Computed values

Crystal  Space group  Case  Theory  Result
Ga₇N₃Sb₄  R3  -  DFT-LDA  electronic density of states near the Fermi level (within about 0.4 eV) 0.192 states/eV per atom
Cd4Sn2SeTe5  P3m1  -  DFT-LDA  electronic density of states near the Fermi level (within about 0.4 eV) 0.234 states/eV per atom
FePtNi₁₀  C2/m  ε = -2.4% along [010], all other strain components zero  MGGAC  electronic density of states near the Fermi level (within about 0.4 eV) 0.721 states/eV per atom; DOS spin polarization near E_F -62.37 %; maximum local spin moment 3.242 μB
ordered Ta₀.₅Nb₀.₅Co₃Al₂  I4/mmm  ε_biax = -1.5% in the (001) plane  WC  electronic density of states near the Fermi level (within about 0.4 eV) 0.546 states/eV per atom
ScCu2Si2  Fmmm  -  r²SCAN  electronic density of states near the Fermi level (within about 0.4 eV) 0.231 states/eV per atom; maximum phonon frequency at Γ (simulation cell) 519.1 cm-1
TiTaNbC₃  P4mm  fixed VTaNbC₃ cell  AM05  electronic density of states near the Fermi level (within about 0.4 eV) 0.304 states/eV per atom
NbO2  Pa-3  -  SCAN  electronic density of states near the Fermi level (within about 0.4 eV) 0.791 states/eV per atom
Ti₃Ag₅  Amm2  -  optB88-vdW  electronic density of states near the Fermi level (within about 0.4 eV) 0.974 states/eV per atom; DOS spin polarization near E_F 4.80 %; maximum local spin moment 1.096 μB
HfZrZnGa  F222  -  r²SCAN  electronic density of states near the Fermi level (within about 0.4 eV) 0.615 states/eV per atom
Pt₁₀PbGe  P1̄  -  GAM  electronic density of states near the Fermi level (within about 0.4 eV) 0.786 states/eV per atom
Cu₃SbTe₄  P4̄3m  -  GGA-PBEsol  electronic density of states near the Fermi level (within about 0.4 eV) 0.453 states/eV per atom; Voigt–Reuss–Hill shear modulus 16.81 GPa; polycrystalline Young's modulus (Hill) 45.98 GPa; c11 74.22 GPa; c12 49.41 GPa; c44 20.62 GPa
Cu2GeS3  Imm2  -  r²SCAN  electronic density of states near the Fermi level (within about 0.4 eV) 0.111 states/eV per atom